Q: What does DFT-r2SCAN give for Ni_{i} in ceria (ceric oxide) (remark: a lower state may be missing; this charge state isn't settled)?
A: The Ni site-projected magnetic moment inside the PAW augmentation sphere, defect charge +2 is 1.49 Bohr magnetons and the Ni site-projected magnetic moment inside the PAW augmentation sphere, defect charge +1 is 0.87 Bohr magnetons.